Simulation summary

formula & symmetry & case & functional & remark & formation energy [eV/atom] & experiment \\
\hline
Zr2IrNi & Amm2, orthorhombic & - & GAM & doubtful: it relaxed to a cell whose proportions differ from the given one's by over 8% & -0.44 & - \\
MnCo4Al2In & Pmmm & - & r²SCAN & doubtful & -0.22 & - \\
Ag4Y3SbO4S4 & I4mm, tetragonal & - & PBEsol & - & -1.69 & - \\
CsTaCl3 & P63/mmc & - & PBEsol & - & -1.33 & - \\
CdSbP & C2, monoclinic & - & LAK & doubtful: it includes the strain energy of another functional's geometry & -0.07 & - \\
MgC12 & - & isolated sheet & LDA & doubtful: it includes the strain energy of another functional's geometry & 0.13 & - \\
LiUO3 & R-3c, rhombohedral & - & PBEsol & - & -2.88 & LiUO3 (R3c): formation enthalpy -1522.3 kJ/mol (298.15 K) \\
Li4ZrS4 & I-42m, tetragonal & - & HSE06 & - & -1.45 & - \\
Pd5Al3 & Cmmm, orthorhombic & - & r²SCAN & - & -0.84 & - \\
Ba4PtSeI2 & P2/m, monoclinic & - & PBEsol & - & -1.51 & - \\
ordered K0.5Rb0.5CdRhCl6 & C2, monoclinic & - & PBEsol & - & -1.14 & - \\
Ta2CoNiSi4 & Pm, monoclinic & - & optPBE-vdW & doubtful: it includes the strain energy of another functional's geometry & -0.27 & - \\
C4H6As10 & P2_1/c, monoclinic & - & rev-vdW-DF2 & doubtful: it includes the strain energy of another functional's geometry & 0.56 & - \\
Pb2HgSTeSe & Cm, monoclinic & - & MACE-MPA-0 (machine-learned potential) & - & -0.33 & - \\
MgLa2MnO6 & R-3, rhombohedral & - & r2SCAN+rVV10 & - & -3.27 & - \\
ordered ReS1.5Se0.5 & R3m, rhombohedral & - & LDA & doubtful: it includes the strain energy of another functional's geometry & -0.34 & - \\
ordered CdS0.25Se0.75 & Amm2, orthorhombic & - & PBEsol & - & -0.57 & - \\
Hf6CuAuAl4 & I4/mmm & - & r2SCAN+rVV10 & - & -0.36 & - \\
Ga3Al5N7P & P3m1, trigonal & - & PET-OMAD-S (machine-learned potential) & - & -1.00 & - \\
Al7N3P3As & Imm2 & - & SOGGA & doubtful: it includes the strain energy of another functional's geometry & -0.63 & - \\
NiCu6In & P-6m2 & - & PBEsol & - & 0.04 & - \\
ordered Hf0.5Zr0.5N & C2/m, monoclinic & - & PET-OMat-S (machine-learned potential) & - & -1.82 & - \\
CsKPdSe2 & Imm2, orthorhombic & - & LDA & doubtful: it includes the strain energy of another functional's geometry & -0.90 & - \\
SbAlF6 & R-3, rhombohedral & - & RPA@r2SCAN & - & -2.98 & - \\
MgIr2Se6 & Cmmm & - & MS1 & doubtful: it includes the strain energy of another functional's geometry & -0.13 & - \\
YOs3B2 & P6/mmm & - & BEEF-vdW & - & -0.33 & - \\
Ga3B3As4Bi2 & P3m1, trigonal & - & HSE06 & doubtful: it includes the strain energy of another functional's geometry & 0.11 & - \\
Fe2AlS2 & I4/mmm, tetragonal & - & HSE06 & doubtful: it includes the strain energy of another functional's geometry & 0.41 & - \\
V4ZrS10 & P-3m1, trigonal & - & rev-vdW-DF2 & - & -1.10 & - \\
Nb2MnSe4 & C2/m, monoclinic & FM & AM05 & doubtful: it includes the strain energy of another functional's geometry & -0.74 & - \\
ordered Cs0.5K2.5Sb & P3m1, trigonal & - & rev-vdW-DF2 & doubtful: it includes the strain energy of another functional's geometry & -0.45 & - \\
Rb2Al2PbSn & P4mm & - & r²SCAN & - & -0.18 & - \\